We ran r2SCAN meta-GGA on Ti6Bi2As (space group P-62m) and found that its magnetic moment is 0.00 μB per atom. We ran r2SCAN meta-GGA on AgNTiZr₂ (space group P4/mmm, No. 123) and found that its magnetic moment is 0.00 μB per atom. When Cr₄PtRh₃ (space group Pmma, No. 51) is calculated with r2SCAN meta-GGA, the magnetic moment is 0.00 μB per atom. When Nb₃RhTi₄ (space group Pmmm, No. 47) is calculated with r2SCAN meta-GGA, the magnetic moment is 0.00 μB per atom. When Cu₁₄O₃₇Sc₁₄ (space group P1, No. 1) is calculated with r2SCAN meta-GGA, the magnetic moment is 0.00 μB per atom. When CoFO₄S (space group P1̄, No. 2) is calculated with r2SCAN+U, the magnetic moment is 0.00 μB per atom. When FeNi₅ (space group C2/m, No. 12) is calculated with r2SCAN meta-GGA, the magnetic moment is 1.08 μB per atom. We ran r2SCAN meta-GGA on Sr8In2Sn (space group Immm) and found that its magnetic moment is 0.13 μB per atom. When Ce₅Gd₂O₁₃ (space group R3m, No. 160) is calculated with r2SCAN meta-GGA, the magnetic moment is 0.00 μB per atom. We ran r2SCAN meta-GGA on FeCoIrZn (space group F-43m) and found that its magnetic moment is 1.23 μB per atom. We ran r2SCAN+U+rVV10 on Cl₆KTiTl₂ (space group P1̄, No. 2) and found that its magnetic moment is 0.10 μB per atom. We ran r2SCAN+U on Ce4PuO10 (space group I4/mmm) and found that its magnetic moment is 0.00 μB per atom. We ran r2SCAN+rVV10 on Ba₃BiN₂ (space group Cmcm, No. 63) and found that its magnetic moment is 0.00 μB per atom. When Pt₈V₂W (space group C2/m, No. 12) is calculated with r2SCAN meta-GGA, the magnetic moment is 0.00 μB per atom. When CrF₃K (space group C2/m, No. 12) is calculated with r2SCAN+U, the magnetic moment is 0.00 μB per atom. When SrLaCoFeO6 (space group Cm) is calculated with r2SCAN+U, the magnetic moment is 0.60 μB per atom. When Br₄Os (space group Pbca, No. 61) is calculated with r2SCAN+rVV10, the magnetic moment is 0.00 μB per atom. When B₆Fe₂Y₅ (space group R3̄m, No. 166) is calculated with r2SCAN meta-GGA, the magnetic moment is 0.00 μB per atom. We ran r2SCAN meta-GGA on YCo2ZnGe2 (space group P-3m1) and found that its magnetic moment is 0.00 μB per atom. When FeLa₂NZn (space group P4/mmm, No. 123) is calculated with r2SCAN meta-GGA, the magnetic moment is 0.00 μB per atom. When V6MoCr3 (space group P21/m) is calculated with r2SCAN meta-GGA, the magnetic moment is 0.00 μB per atom. We ran r2SCAN+rVV10 on At₆Fr₂NaYb (space group Fm3̄m, No. 225) and found that its magnetic moment is 0.09 μB per atom. We ran r2SCAN+U on KBaTiF6 (space group C2/c) and found that its magnetic moment is 0.11 μB per atom. When F₆PdRh (space group P2₁/c, No. 14) is calculated with r2SCAN meta-GGA, the magnetic moment is 0.00 μB per atom. When Br₆CuU (space group C2, No. 5) is calculated with r2SCAN+rVV10, the magnetic moment is 0.12 μB per atom. When KNiPuSe₃ (space group P2₁/m, No. 11) is calculated with r2SCAN+rVV10, the magnetic moment is 0.00 μB per atom. We ran r2SCAN+U on NiCr2O4 (space group Ima2) and found that its magnetic moment is 0.00 μB per atom. In experiments on NiCr2O4 (spinel), the saturation moment per atom is 0.043 μB (4.2 K, at 7.4 kG). When RhSbSr₄ (space group C2/c, No. 15) is calculated with r2SCAN meta-GGA, the magnetic moment is 0.03 μB per atom. When NbS₄V (space group Pm, No. 6) is calculated with r2SCAN+rVV10, the magnetic moment is 0.00 μB per atom. We ran r2SCAN meta-GGA on CoCr₄V₅ (space group P4/mmm, No. 123) and found that its magnetic moment is 0.10 μB per atom. When Ag5Mn2F12 (space group C2/m) is calculated with r2SCAN+U, the magnetic moment is 0.37 μB per atom. We ran r2SCAN+rVV10 on KCuTcCl6 (space group P-31c) and found that its magnetic moment is 0.00 μB per atom.